DFT-r2SCAN run on monoclinic Hg2CdSeTe2 [Cm] finished: avg. NN distance at the Cd site (4 neighbors) = 2.789 angstrom